First-principles data

| Compound | Symmetry | System | lab value | Functional | Remark | E<sub>surf</sub> [J m⁻²] |
|---|---|---|---|---|---|---|
| Ge<sub>6</sub>SiC(11-20) | R3m, #160 | 9.5 Å slab | - | r2SCAN+SOC | doubtful: it includes the strain energy of another functional's geometry | 0.9 |
| Pd<sub>4</sub>Mo(10-11) | R-3m, #166 | 9.5 Å slab | - | HSE06 | doubtful: it includes the strain energy of another functional's geometry | 1.8 |
| Ni<sub>5</sub>Nb<sub>3</sub>Sb<sub>5</sub>(100) | C2, #5 | 9.2 Å slab | - | SevenNet-l3i5 (machine-learned potential) | - | 1.1 |
| CdKAs(100) | P4/nmm, #129 | 11.3 Å slab | - | optB88-vdW | doubtful: it includes the strain energy of another functional's geometry | 0.6 |
| MnNi5 | Cmmm | (010) surface, 20.9 Å film | - | r2SCAN | - | 2.5 |
| Cu<sub>3</sub>Au<sub>2</sub>(0001) | R-3m, #166 | 10.7 Å slab | Cu0.6Au0.4 (alloy): mean surface energy = 0.93 J/m² (1123 K) | EAM (force field) | - | 1.3 |
| Ta<sub>2</sub>AlScO<sub>8</sub>(100) | Cmmm, #65 | 9.7 Å slab | - | HSEsol | doubtful: it includes the strain energy of another functional's geometry | 2.6 |
| SnPbS<sub>2</sub>(010) | C2/m, #12 | 8.2 Å slab | - | PBEsol | - | 0.2 |
| Ca3Mg4Y2 | P-3m1 | (10-11) surface, 12.9 Å film | - | r2SCAN | - | 0.8 |
| NpAs<sub>2</sub>(100) | P4/nmm, #129 | 3.9 Å slab | - | r2SCAN | doubtful: it includes the strain energy of another functional's geometry | 1.1 |
| BiInMg<sub>2</sub>(100) | Pmmn, #59 | 10.6 Å slab | - | HSE06 | doubtful: it includes the strain energy of another functional's geometry | 0.3 |
| CuLa<sub>3</sub>(110) | P4/mmm, #123 | 7.7 Å slab | - | optB88-vdW | doubtful: it includes the strain energy of another functional's geometry | 0.9 |
| Sc4RhPd3 | P4/mmm | (110) surface, 6.8 Å film | - | PET-MAD-S 1.6 (machine-learned potential) | - | 1.4 |
| In<sub>3</sub>PtY<sub>4</sub>(110) | P4/mmm, #123 | 12.5 Å slab | - | vdW-DF3-opt2 | doubtful: it includes the strain energy of another functional's geometry | 1.1 |
| CaCs<sub>2</sub>ClI<sub>3</sub>(100) | Immm, #71 | 10.7 Å slab | - | PBEsol | - | 0.2 |
| Pd5Ni | P4/mmm | (101) surface, 5.3 Å film | - | MEAM (force field) | - | 1.6 |
| CaScAuTe3 | P21/m | (001) surface, 9.6 Å film | - | PET-MAD-S 1.6 (machine-learned potential) | - | 0.3 |
| SnNiRhLaAs(100) | P4/nmm, #129 | 12.8 Å slab | - | r2SCAN | - | 1.0 |
| RuMnNbTi(110) | P4mm, #99 | 6.4 Å slab | - | PBEsol | - | 2.9 |
| Ru<sub>2</sub>Mo(110) | C2/m, #12 | 7.8 Å slab | - | PBEsol | - | 3.4 |
| Ga<sub>4</sub>CuNi<sub>2</sub>Y(11-20) | R-3m, #166 | 10.1 Å slab | - | r2SCAN | - | 1.3 |
| NiHfP(010) | Pnma, #62 | 3.7 Å slab | - | HSE06 | doubtful: it includes the strain energy of another functional's geometry | 2.1 |
| ZnNi<sub>2</sub>Y(001) | Pmma, #51 | 6.5 Å slab | - | LDA | doubtful: it includes the strain energy of another functional's geometry | 1.2 |
| NpAu2Si2 | I4/mmm | (100) surface, 4.2 Å film | - | HSE06 | doubtful: it includes the strain energy of another functional's geometry | 1.0 |